Calculated properties

According to PET-OMat-S (machine-learned potential), the (010) surface of La4CSe3 (P2/c) (film 8.4 angstroms in thickness) has a surface formation energy of 0.61 J m-2.
According to DFT (r2SCAN), the (110) surface of Ti2NbIn (Fm-3m) (film 6.9 angstroms in thickness) has a surface formation energy of 1.93 J m-2.
According to DFT-PBEsol, the (001) surface of YZn2Sn2 (Cmcm) (film 4.3 angstroms in thickness) has a surface formation energy of 0.95 J m-2.
According to DFT (r2SCAN), the (11-20) surface of CoNi3 (P-6m2) (4.9 Å film) (remark: doubtful: it includes the strain energy of another functional's geometry) has a surface formation energy of 2.51 J m-2.